Computed values

When Cs2BaCdHgS4 (Cm) is calculated with GGA-PBEsol, the mean atomic volume is 31.1 A^3/atom. We ran r²SCAN on Ni substituting for Ru in Mg7Y3Ru (P63/mmc) (1 in 4) and found that its N(E) within ~0.4 eV of E_F is 0.635 states/eV per atom.